Simulation summary

freestanding (001)-oriented tetragonal ZrO$_{2}$ (P42/nmc) thin film with a thickness of 6 cation layers, O exchanged for NH on both surfaces at 1 per 26 Å² each, indexed to lattice parameters 3.6, 3.6 and 5.2 Å; r²SCAN+rVV10 (remark: not checked against measurements); ⟨q$_{Bader}$⟩ of cations in cation layer 1 (surface layer = 1, average of both faces) 2.56 e; ⟨q$_{Bader}$⟩ of cations in cation layer 2 (surface layer = 1, average of both faces) 2.67 e; ⟨q$_{Bader}$⟩ of cations in cation layer 3 (surface layer = 1, average of both faces) 2.68 e
a free-standing (-101) film of 8 cation layers cut from monoclinic (P21/c) HfO2, 1×2 cell, bare; r²SCAN+rVV10 (remark: not checked against measurements); ⟨q$_{Bader}$⟩ of cations in cation layer 1 (surface layer = 1, average of both faces) 2.58 e; ⟨q$_{Bader}$⟩ of cations in cation layer 2 (surface layer = 1, average of both faces) 2.65 e; ⟨q$_{Bader}$⟩ of cations in cation layer 3 (surface layer = 1, average of both faces) 2.65 e; ⟨q$_{Bader}$⟩ of cations in cation layer 4 (surface layer = 1, average of both faces) 2.65 e
vacuum-separated Hf$_{0.5}$Zr$_{0.5}$O$_{2}$ ($\bar{1}$11) slab containing 5 cation layers and constructed from the monoclinic structure (space group P21/c), ordering: alternating Hf/Zr planes, surface substitution: O → 2 Cl, substitutions per face per cell: 1, cell area: 44 Å²; r²SCAN+rVV10 (remark: not checked against measurements); mean cation Bader charge Q$_{B}$ in cation layer 1 from the higher-vacuum-level side 2.63 e; mean cation Bader charge Q$_{B}$ in cation layer 2 from the higher-vacuum-level side 2.66 e; mean cation Bader charge Q$_{B}$ in cation layer 3 from the higher-vacuum-level side 2.66 e; mean cation Bader charge Q$_{B}$ in cation layer 4 from the higher-vacuum-level side 2.67 e; mean cation Bader charge Q$_{B}$ in cation layer 5 from the higher-vacuum-level side 2.63 e
freestanding rutile-type TiO$_{2}$ (P42/mnm) nanosheet with (001) faces and a thickness of 10 cation layers, zero adsorbate coverage; r²SCAN+rVV10 (remark: not checked against measurements); ⟨q$_{Bader}$⟩ of cations in cation layer 1 (surface layer = 1, average of both faces) 2.22 e; ⟨q$_{Bader}$⟩ of cations in cation layer 2 (surface layer = 1, average of both faces) 2.32 e; ⟨q$_{Bader}$⟩ of cations in cation layer 3 (surface layer = 1, average of both faces) 2.32 e; ⟨q$_{Bader}$⟩ of cations in cation layer 4 (surface layer = 1, average of both faces) 2.34 e; ⟨q$_{Bader}$⟩ of cations in cation layer 5 (surface layer = 1, average of both faces) 2.34 e
10-cation-layer free-standing (110) slab of NaCl-type MgO (Fm-3m), ε$_{∥}$ = -2% (biaxial), no surface passivation; r²SCAN+rVV10 (remark: not checked against measurements); ⟨q$_{Bader}$⟩ of cations in cation layer 1 (surface layer = 1, average of both faces) 1.65 e; ⟨q$_{Bader}$⟩ of cations in cation layer 2 (surface layer = 1, average of both faces) 1.66 e; ⟨q$_{Bader}$⟩ of cations in cation layer 3 (surface layer = 1, average of both faces) 1.66 e; ⟨q$_{Bader}$⟩ of cations in cation layer 4 (surface layer = 1, average of both faces) 1.66 e; ⟨q$_{Bader}$⟩ of cations in cation layer 5 (surface layer = 1, average of both faces) 1.66 e